Computed values

Crystal & Symmetry & Method & Remark & Formation enthalpy [eV atom⁻¹] \\
\hline
Cu-Ag-Sn compound CuAg$_4$Sn & C2/m, monoclinic & DFT (PBEsol) & - & 0.03 \\
Zn2ZrTi & P4mm & rev-vdW-DF2 & - & -0.15 \\
ZrSn3S6Se2 & C2/m & DFT (PBEsol) & - & -0.63 \\
Zr$_3$HfN$_4$ (zirconium hafnium nitride) & Pmm2, orthorhombic & SevenNet-0 (machine-learned potential) & - & -1.69 \\
La-Ir-Pt compound LaIr$_3$Pt$_2$ & P6/mmm, hexagonal & optB88-vdW & - & -0.54 \\
Au-Ni compound AuNi$_3$ & Pm$\bar{3}$m, cubic & DFT (r2SCAN) & - & 0.12 \\
Sr$_2$CN$_2$O & R$\bar{3}$m, rhombohedral & hybrid DFT (HSE06) & - & -1.51 \\
GePtO4 & Cmmm & mBEEF & - & -1.21 \\
HfRuNiSi$_2$ (hafnium ruthenium nickel silicide) & I$\bar{4}$m2, tetragonal & MACE-MPA-0 (machine-learned potential) & - & -0.74 \\
Cu2Al2TeSeS2 & P1 & PET-MAD-S 1.6 (machine-learned potential) & - & -0.76 \\
ZrMoTiTe$_6$ (zirconium molybdenum titanium telluride) & R3, rhombohedral & DFT (r2SCAN) & doubtful: it includes the strain energy of another functional's geometry & -0.66 \\
Cu$_2$ScInS$_3$Te & P1, triclinic & DFT (r2SCAN) & - & -0.89 \\
Mg-La-Pd compound Mg$_2$LaPd$_2$ & I4/mmm, tetragonal & r2SCAN+SOC & - & -0.67 \\
NbVIr2 & P4/mmm & TM & - & -0.53 \\
W$_3$Te$_4$S$_2$ & P1, triclinic & optPBE-vdW & - & -0.32 \\
SnZnSeTe & Pm, monoclinic & SevenNet-l3i5 (machine-learned potential) & - & -0.35 \\
YCoH$_6$ (yttrium cobalt hydride) & R$\bar{3}$m, rhombohedral & RPA@r2SCAN & - & -0.31 \\
Ti2NbIr & Ama2 & hybrid DFT (HSE06) & - & -0.62 \\
Y-Rh-Sn compound YRh$_2$Sn & I4/mmm, tetragonal & DFT (LDA) & - & -0.81 \\
PdNiP & P-62m & rVV10 & - & -0.36 \\
TaZn2Si & P4/mmm & r2SCAN+D3(BJ)-ATM & - & -0.05 \\
Zr$_2$PdAuCu$_2$In$_2$ & P$\bar{4}$m2, tetragonal & MACE-MPA-0 (machine-learned potential) & - & -0.41 \\
HgTiO3 & R-3 & MS2 & doubtful: it includes the strain energy of another functional's geometry & -1.97 \\
Cs2AuCl & R-3m & DFT (PBEsol) & - & -1.07 \\
LiTaO$_2$ (lithium tantalum oxide) & P6$_3$/mmc, hexagonal & DFT (r2SCAN) & - & -2.62 \\
Li$_3$HF$_2$ & C2/c, monoclinic & DFT (PBEsol) & - & -2.12 \\
KIrTe$_2$ (potassium iridium telluride) & P$\bar{3}$m1, trigonal & DFT (r2SCAN) & - & -0.65 \\
Mo-Cu compound MoCu & Pmmn, orthorhombic & WC & doubtful: it includes the strain energy of another functional's geometry & 0.24 \\
rhombohedral perovskite LaGaO$_3$ & - & hybrid DFT (HSE06) & - & -2.80 \\
Al$_5$As$_2$Sb$_3$ & I$\bar{4}$m2, tetragonal & PET-OMAD-S (machine-learned potential) & - & -0.22 \\
Zr-In-Al compound Zr$_2$InAl & Cmmm, orthorhombic & DFT (r2SCAN) & - & -0.44 \\
Na2Li2Cd2Se3S & C2 & PET-MAD-S 1.6 (machine-learned potential) & - & -1.06 \\